gaseous Cd(OH)⁺ (cation of: hydroxocadmium) was studied in ωB97M-V//ωB97X-D3(BJ), where its spin degeneracy of the electronic ground state equals 1.
gaseous ZrHF2⁺ (cation of: difluorohydridozirconium) was studied in ωB97M-V//ωB97X-D3(BJ), where its spin degeneracy of the electronic ground state equals 1.
gaseous RhMeF2 (name: difluoro(methyl)rhodium) was studied in ωB97M-V//ωB97X-D3(BJ), where its spin degeneracy of the electronic ground state equals 3.
Within ωB97M-V//ωB97X-D3(BJ), gaseous NiH(acac) (name: (acetylacetonato)hydridonickel) is found to have a spin degeneracy of the electronic ground state of 3.
gaseous Cu(C2H4)⁻ (in loosely held pieces, anion of: (ethylene)copper) was studied in ωB97M-V//ωB97X-D3(BJ), where its spin degeneracy of the electronic ground state equals 1.
gaseous GeHBr (name: bromogermylene) was studied in ωB97M-V//ωB97X-D3(BJ), where its spin degeneracy of the electronic ground state equals 1.
Within ωB97M-V//PBE0-D3(BJ), gaseous RhBr2 is found to have a ground-spin-state multiplicity of 4.
Within ωB97M-V//ωB97X-D3(BJ), gaseous Mo(NMe2)⁺ (cation of: (dimethylamido)molybdenum) is found to have a spin degeneracy of the electronic ground state of 5.
Within ωB97M-V//ωB97X-D3(BJ), gaseous Co(O2CH)⁺ (cation of: (formato)cobalt) is found to have a spin degeneracy of the electronic ground state of 4.
gaseous In(OMe) was studied in ωB97M-V//PBE0-D3(BJ), where its ground-spin-state multiplicity equals 1.
Within ωB97M-V//ωB97X-D3(BJ), gaseous BH(NEt2)⁻ (anion of: (diethylamido)hydridoboron) (remark: the ion is at best metastable) is found to have a spin degeneracy of the electronic ground state of 1.
Within ωB97M-V//ωB97X-D3(BJ), gaseous IrCp(CNMe)⁻ (anion of: (cyclopentadienyl)(methyl isocyanide)iridium) is found to have a spin degeneracy of the electronic ground state of 2.
Within ωB97M-V//ωB97X-D3(BJ), gaseous IrOI2 (name: diiodooxoiridium) is found to have a spin degeneracy of the electronic ground state of 2.
Within ωB97M-V//PBE0-D3(BJ), gaseous IrF4 is found to have a ground-spin-state multiplicity of 4.
Within ωB97M-V//ωB97X-D3(BJ), gaseous RhH(PF3)⁻ (anion of: hydrido(trifluorophosphine)rhodium) is found to have a spin degeneracy of the electronic ground state of 2.
gaseous Ru(acac)(CO)⁺ (cation of: (acetylacetonato)(carbonyl)ruthenium) was studied in ωB97M-V//ωB97X-D3(BJ), where its spin degeneracy of the electronic ground state equals 1.